{"compound": "MgN14P8", "space_group": "Cmcm", "method": "hybrid DFT (HSE06)", "theoretical band gap [eV]": 5.30}
{"compound": "BKSe3", "space_group": "Cc", "method": "r2SCAN+rVV10", "electron effective mass at 12° from the normal to the ab plane [m_e]": 0.94, "m_e* at 12° from a [m_e]": 2.0, "b-axis electron effective mass [m_e]": 4.9}